First-principles data

r²SCAN run on cubic InP (F-43m, no. 216), oxygen interstitial at the P-core 30-degree Shockley partial, Burgers vector 1/6⟨112⟩, line along ⟨110⟩, glide plane (111), core structure: glide set, with its core atoms paired along the line, one defect per 16.7 Å of line finished: nearest-neighbor distance of O in bulk, q = 0 = 1.58 Å, Löwdin partial charge of O in the bulk for the 0 charge state = -0.77 e, bulk defect relaxation volume (q = 0) = 13.8 Å3
r²SCAN run on hexagonal SiC (P63mc, no. 186), O replacing C at the Si-core Frank partial of vacancy type, polytype 4H, Burgers vector b = 1/4[0001], line sense ⟨11-20⟩, fault lying in (0001), best core structure located, defects 12.3 Å apart along the core finished: dNN(O) at the dislocation core, q = 0 = 1.76 Å, q_Löwdin(O) at the dislocation core, defect charge q = 0 = -0.71 e, distance from the dislocation core center to the most stable site, q = 0 = 4.4 Å, ΔV/V (Voronoi) of its most favorable site in the clean core (q = 0) = -5.5 %